Calculated properties

Mn5Fe5Si6 in Amm2 by r²SCAN → crystallographic density D$_x$ 6.24 g cm⁻³, energy relative to the most stable decomposition products 10 meV atom⁻¹, atomisation energy per atom 4.56 eV/atom, D(E$_F$) 0.55 per eV per atom